Computed values

Task: estimate the r2SCAN result for tetragonal La2MgIn (space group No. 123).
Answer: average Bader volume per La atom 29.2 Å^3, average Bader volume per Mg atom 26.4 Å^3 and average Bader volume per In atom 40.1 Å^3

Q: What does r2SCAN give for monoclinic Ni5Rh4Ir (space group No. 12)?
A: The average Bader volume per Ni atom is 10.4 Å^3, the average Bader volume per Rh atom is 14.1 Å^3 and the average Bader volume per Ir atom is 15.6 Å^3.

Task: estimate the r²SCAN+rVV10 result for triclinic C24H28N4O4 (space group No. 2).
Answer: average Bader volume per C atom 9.4 Å^3, average Bader volume per H atom 6.2 Å^3, average Bader volume per O atom 14.8 Å^3 and average Bader volume per N atom 11.4 Å^3

Q: What does r2SCAN give for orthorhombic ZrFeGa (space group No. 74)?
A: The average Bader volume per Zr atom is 15.4 Å^3, the average Bader volume per Fe atom is 15.3 Å^3 and the average Bader volume per Ga atom is 16.9 Å^3.

Task: estimate the r²SCAN+rVV10 result for triclinic KSbH2Br8 (space group No. 2).
Answer: average Bader volume per K atom 23.4 Å^3, average Bader volume per Sb atom 15.2 Å^3, average Bader volume per H atom 5.3 Å^3 and average Bader volume per Br atom 38.3 Å^3

Q: What does r²SCAN+rVV10 give for C10H20F2N2O2Si2 (space group P21/c)?
A: The average Bader volume per N atom is 11.0 Å^3, the average Bader volume per H atom is 7.0 Å^3, the average Bader volume per Si atom is 3.9 Å^3, the average Bader volume per C atom is 10.2 Å^3, the average Bader volume per O atom is 16.3 Å^3 and the average Bader volume per F atom is 16.2 Å^3.

Task: estimate the r²SCAN+U+rVV10 result for monoclinic Fr6Co2O5 (space group No. 8).
Answer: average Bader volume per Fr atom 37.4 Å^3, average Bader volume per Co atom 16.4 Å^3 and average Bader volume per O atom 17.6 Å^3

Q: What does r2SCAN give for La2Co3RuAs4 (space group P-4m2)?
A: The average Bader volume per La atom is 19.9 Å^3, the average Bader volume per Co atom is 13.0 Å^3, the average Bader volume per Ru atom is 18.1 Å^3 and the average Bader volume per As atom is 18.3 Å^3.

Task: estimate the r²SCAN+U result for Gd6PuO12 (space group R-3).
Answer: average Bader volume per Gd atom 14.7 Å^3, average Bader volume per Pu atom 14.2 Å^3 and average Bader volume per O atom 14.6 Å^3

Q: What does r²SCAN+U give for monoclinic K2NaUBr6 (space group No. 14)?
A: The average Bader volume per K atom is 23.0 Å^3, the average Bader volume per Na atom is 9.8 Å^3, the average Bader volume per U atom is 22.7 Å^3 and the average Bader volume per Br atom is 44.4 Å^3.

Q: What does r²SCAN+rVV10 give for monoclinic Ba8RhPd2 (space group No. 12)?
A: The average Bader volume per Ba atom is 49.6 Å^3, the average Bader volume per Rh atom is 40.6 Å^3 and the average Bader volume per Pd atom is 41.8 Å^3.

Q: What does r²SCAN+rVV10 give for triclinic TlHS4 (space group No. 2)?
A: The average Bader volume per Tl atom is 31.3 Å^3, the average Bader volume per H atom is 5.5 Å^3 and the average Bader volume per S atom is 26.8 Å^3.

Q: What does r2SCAN give for PrAsSe (space group P4/nmm)?
A: The average Bader volume per Pr atom is 19.5 Å^3, the average Bader volume per As atom is 25.0 Å^3 and the average Bader volume per Se atom is 29.5 Å^3.

Q: What does r2SCAN give for tetragonal Nd2Hf2O5S2 (space group No. 139)?
A: The average Bader volume per Nd atom is 16.7 Å^3, the average Bader volume per Hf atom is 10.9 Å^3, the average Bader volume per O atom is 16.1 Å^3 and the average Bader volume per S atom is 25.2 Å^3.

Task: estimate the r2SCAN result for orthorhombic GdAcO3 (space group No. 62).
Answer: average Bader volume per Gd atom 14.3 Å^3, average Bader volume per Ac atom 22.2 Å^3 and average Bader volume per O atom 15.4 Å^3

Task: estimate the r²SCAN+rVV10 result for cubic Na2Po (space group No. 225).
Answer: average Bader volume per Na atom 11.5 Å^3 and average Bader volume per Po atom 77.3 Å^3